Simulation summary

1. Ti substituting for Si at the (110) twin boundary in MnP-type NiSi, substituting for Si 3.3 Å from the boundary plane, one solute atom per 0.68 nm²: r²SCAN (remark: not checked against measurements) bulk-to-segregation-site energy difference for the solute, substitutional in bulk NiSi as reference (negative = exothermic segregation) -0.26 eV
2. Cl substituting for Si at the coincidence interface of Pnma NiSi(010) with two sheets of graphene, solute coverage of one atom per 1.13 nm², surface unit cells matched 4:21, relative rotation 12.6°, 2.4% and 1% strain on graphene: RPBE+D4 (remark: not checked against measurements; an idealized interface, with no sites tried inside the graphene; the solute relaxes over 1 Å off that site) E_seg at the most stable segregation site, relative to a substitutional site in bulk NiSi (negative if bound) -3.59 eV
3. S substituting for Si at the coincidence interface of Pnma NiSi(010) with Ta-terminated WC-type TaN(0001), substituting on the most compressed Si site, one solute atom per 1.42 nm², matched at 5:19 surface cells, rotated by 7.4°, TaN strained by 3.5% and -3%: r²SCAN (remark: not checked against measurements; an idealized interface, with no sites tried inside the TaN) bulk-to-segregation-site energy difference for the solute, substitutional in bulk NiSi as reference (negative = exothermic segregation) -0.15 eV